formula	space group	system	functional	remark	result
hexagonal GeSb₂Te₄	R3̄m, no. 166	-	DFT (PBEsol)	doubtful	electronic density of states near the Fermi level (within about 0.2 eV) 0.297 states/eV per atom
Sn2SiGe3	P3m1	-	DFT (PBE)	-	electronic density of states near the Fermi level (within about 0.2 eV) 0.064 states/eV per atom; VRH shear modulus G 33.65 GPa; Young's modulus E in the Hill approximation 83.25 GPa; second-order elastic constant C11 99.80 GPa; second-order elastic constant C12 31.17 GPa; second-order elastic constant C13 25.61 GPa
TiVN2	P4/mmm	(110) surface, 10.3 Å film	DFT-LDA	-	electronic density of states near the Fermi level (within about 0.2 eV) 0.684 states/eV per atom
TaNbAsP	Imm2, no. 44	-	DFT (PBE)	-	electronic density of states near the Fermi level (within about 0.2 eV) 0.161 states/eV per atom; avg. Fermi velocity v_F 3.498 10⁵ m/s
SnGe	F4̄3m, no. 216	-	AM05	doubtful	electronic density of states near the Fermi level (within about 0.2 eV) 0.043 states/eV per atom
ThReB4	Cmmm	(010) surface, 9.5 Å film	r2SCAN+SOC	-	electronic density of states near the Fermi level (within about 0.2 eV) 0.319 states/eV per atom
W₃Mo₂ (001)	C2/m, no. 12	14.9 Å thick film	PW91	-	electronic density of states near the Fermi level (within about 0.2 eV) 0.690 states/eV per atom
SrGa₂In₂ (010)	Imm2, no. 44	7.3 Å thick film	DFT (PBE)	-	electronic density of states near the Fermi level (within about 0.2 eV) 0.578 states/eV per atom
hcp Zr	-	-	DFT-LDA	-	electronic density of states near the Fermi level (within about 0.2 eV) 1.023 states/eV per atom; avg. Fermi velocity v_F 3.397 10⁵ m/s
fcc Ca	Fm-3m	(110) surface, 5.8 Å film	PBE+D3(BJ)	-	electronic density of states near the Fermi level (within about 0.2 eV) 1.620 states/eV per atom
CoFe	-	(010)-cut slab, roughly 10 Å in thickness, a {110} face of the cubic parent, outermost iron substituted with titanium	DFT-LDA	-	electronic density of states near the Fermi level (within about 0.2 eV) 1.136 states/eV per atom; spin polarization near E_F -37.19 %; largest local magnetic moment (spin contribution) 2.556 μB
Zr₂SiGe (010)	P2₁/m, no. 11	5.8 Å thick film	r2SCAN meta-GGA	-	electronic density of states near the Fermi level (within about 0.2 eV) 0.350 states/eV per atom
In2PAs	R-3m	(11-20) surface, 9.8 Å film	WC+SOC	-	electronic density of states near the Fermi level (within about 0.2 eV) 0.550 states/eV per atom
MoSiC₂ (101̄0)	P6₃mc, no. 186	13.4 Å thick film	DFT (PBEsol)	-	electronic density of states near the Fermi level (within about 0.2 eV) 0.405 states/eV per atom
SnCuS₂	P4mm, no. 99	freestanding sheet, 1-layer	rev-vdW-DF2	doubtful	electronic density of states near the Fermi level (within about 0.2 eV) 0.272 states/eV per atom
rock-salt TiC	Fm-3m	(110) surface, 12.3 Å film	WC	-	electronic density of states near the Fermi level (within about 0.2 eV) 0.365 states/eV per atom
Nb₂As₃P	-	(010)-cut slab, roughly 8 angstroms thick, using the ordered phase's crystallographic axes, outermost arsenic atoms replaced by bismuth	r2SCAN meta-GGA	-	electronic density of states near the Fermi level (within about 0.2 eV) 0.459 states/eV per atom
RuRhAl₂ (110)	P4/mmm, no. 123	4.2 Å thick film	DFT-LDA	-	electronic density of states near the Fermi level (within about 0.2 eV) 1.023 states/eV per atom
Ni2In3	-	(0001) film, about 11 Å thick, with Al for the outermost In	PBEsol+SOC	doubtful	electronic density of states near the Fermi level (within about 0.2 eV) 0.373 states/eV per atom
AlNbN₂ (112̄0)	R3̄m, no. 166	5.8 Å thick film	r2SCAN meta-GGA	-	electronic density of states near the Fermi level (within about 0.2 eV) 0.333 states/eV per atom
rock-salt HfN (001)	-	20.4 Å thick film	r2SCAN meta-GGA	-	electronic density of states near the Fermi level (within about 0.2 eV) 0.290 states/eV per atom
Al	-	(111)-cut slab, approx. thickness 12 Å, Sb instead of the outermost Al	DFT (PBE)	doubtful	electronic density of states near the Fermi level (within about 0.2 eV) 0.412 states/eV per atom
Ta₂Nb₂CN₃	C2/m, no. 12	-	r2SCAN meta-GGA	-	electronic density of states near the Fermi level (within about 0.2 eV) 0.298 states/eV per atom
CrNb₂CN₂	Immm, no. 71	-	DFT (PBEsol)	-	electronic density of states near the Fermi level (within about 0.2 eV) 0.488 states/eV per atom; spin polarization near E_F 9.07 %; largest local magnetic moment (spin contribution) 1.819 μB